At the DFT (LDA) level, AlN6ScY4 (C2/m) (remark: doubtful: it includes the strain energy of another functional's geometry) shows an energy of mixing from Y2ScN3 and Y2AlN3 in the Immm structure of 16.66 meV/atom.